First-principles data

[r²SCAN+U] NiTa2O6 (Pbcn): E_form = -2.79 eV atom⁻¹